S at the Σ9 symmetric tilt GB in bcc Mo with boundary plane (114) and tilt axis [1-10], 1.19 at/nm² of solute by r2SCAN (remark: this method missed its lab check) => min. E_seg, E(most stable segregation site) − E(most stable site in bulk Mo) -2.85 eV